Simulation summary

At the r²SCAN+rVV10 level, ScPdAg [I4mm] shows a N(E) within ~0.2 eV of E_F of 0.579 states/eV per atom and a mean carrier speed at the Fermi energy of 4.360 10⁵ m/s.